PBEsol on HSE06 geometries run on monoclinic HfO2 [P21/c], C on O's site next to Nb on Hf's site, charge +2, spin 1/2, on the O site with 3 Hf at a mean 2.08 Å, about C1 symmetry, nucleus: Hf with 7 O at 2.04 to 2.29 Å, 3.06 Å from the atom with the most spin (remark: hardly checked against measurements for such a metal; the isotropic part lacks core polarization) finished: isotropic ¹⁷⁷Hf hyperfine coupling a = 18.9 MHz, axial ¹⁷⁷Hf hyperfine coupling b (A∥ = a + 2b) = 1.26 MHz